First-principles data

[r²SCAN+rVV10] a free-standing (001) film of 6 cation layers cut from monoclinic (P21/c) Hf0.5Zr0.5O2, Hf and Zr in alternate planes, 2×1 cell, bare, doped with 1 La for Hf and 1 F for O per 53 Å² cell, dopants in the middle layers (remark: not checked against measurements): shortest lanthanum–fluorine distance = 2.41 Å, mean bond-vector change far from the dopant atoms = 0.08 Å